Simulation summary

* Zr<sub>2</sub>AuAg (space group P4mm): DFT-r2SCAN formation energy -0.37 eV per atom
* Ba2AuBi (space group Fm-3m): DFT-PBEsol formation energy -0.84 eV per atom
* MoNb<sub>2</sub>TaC<sub>4</sub> (space group Pmm2): DFT-HSE06 formation energy -0.49 eV per atom
* CsAuO<sub>2</sub> (space group C2/m): DFT-r2SCAN (remark: doubtful: two programs disagree under PBEsol) formation energy -0.81 eV per atom
* Cd<sub>3</sub>PClI<sub>2</sub> (space group Pm): DFT-r2SCAN formation energy -0.73 eV per atom
* ZrTiPt (space group P4/nmm): BLYP formation energy -0.74 eV per atom
* Lu<sub>2</sub>HfZrN<sub>2</sub>O<sub>4</sub> (space group C2): MACE-MPA-0+D3(BJ) (machine-learned potential) formation energy -2.98 eV per atom
* Ca<sub>2</sub>YAgSe<sub>4</sub> (space group P2/m): r2SCAN+D3(BJ)-ATM formation energy -1.86 eV per atom
* Cr<sub>3</sub>WSb<sub>8</sub> (space group P422): DFT-r2SCAN formation energy 0.15 eV per atom
* Ti2CuAl (space group P4/mmm): DFT (LDA) formation energy -0.26 eV per atom
* ZrTi<sub>2</sub>O (space group Cmmm): LAK formation energy -1.54 eV per atom
* chromium diphosphide (space group P-6m2): RPA@r2SCAN formation energy -0.35 eV per atom
* RuCuAl<sub>4</sub> (space group P4/mcc): DFT-HSE06 (remark: doubtful) formation energy -0.30 eV per atom
* TiCuAl2 (space group P4mm): OFR2 formation energy -0.20 eV per atom
* PbSnZn<sub>2</sub>Te<sub>4</sub> (space group C2/m): DFT (LDA) (remark: doubtful: it includes the strain energy of another functional's geometry) formation energy -0.18 eV per atom
* Hf<sub>3</sub>TaCN<sub>3</sub> (space group Pm-3m): DFT (LDA) formation energy -1.73 eV per atom
* Mg<sub>2</sub>ScWS<sub>3</sub>O<sub>3</sub> (space group P1): r2SCAN+D3(BJ)-ATM formation energy -2.04 eV per atom
* strontium pyroniobate (space group C2/m): SCAN+rVV10 (remark: doubtful: it includes the strain energy of another functional's geometry) formation energy -3.21 eV per atom
* Bi<sub>2</sub>S<sub>2</sub>Se (space group Immm): optB88-vdW formation energy -0.41 eV per atom
* PN<sub>2</sub>F<sub>5</sub> (space group Immm): DFT-r2SCAN (remark: doubtful: it includes the strain energy of another functional's geometry) formation energy -1.97 eV per atom
* Ba<sub>3</sub>Ca<sub>2</sub>As<sub>4</sub> (space group C2/m): DFT-PBEsol formation energy -1.10 eV per atom
* ZnCd<sub>3</sub>Te<sub>4</sub> (space group R3m): DFT-HSE06 formation energy -0.59 eV per atom
* PbSn<sub>2</sub>SSe<sub>2</sub> (space group P-3m1): optB88-vdW formation energy -0.65 eV per atom
* Fr<sub>2</sub>PI<sub>3</sub>Br<sub>2</sub> (space group Cm): DFT-r2SCAN formation energy -1.15 eV per atom
* InAl<sub>3</sub>B<sub>2</sub>As<sub>6</sub> (space group P3m1): DFT-PBEsol formation energy -0.03 eV per atom
* yttrium(III) sulfide (space group C2/c): DFT-r2SCAN formation energy -2.42 eV per atom [experiment: Y2S3 (P21/m): formation enthalpy -1180 kJ/mol, or -2.446 eV/atom (298 K)]
* GaAl<sub>4</sub>P<sub>2</sub>N<sub>3</sub> (space group C2): DFT-r2SCAN formation energy -0.94 eV per atom
* Ta4N2PAs (space group P-6m2): MACE-MPA-0 (machine-learned potential) formation energy -0.79 eV per atom
* LaCuTe (space group P-6m2): AM05+SOC formation energy -0.79 eV per atom
* Cu2In4SbPS4 (space group C222): DFT-PBEsol formation energy -0.33 eV per atom
* Ag2CuIn (space group I4/mmm): r2SCAN+rVV10 formation energy 0.02 eV per atom
* TiAuAl (space group P-6m2): MACE-MPA-0 (machine-learned potential) formation energy -0.46 eV per atom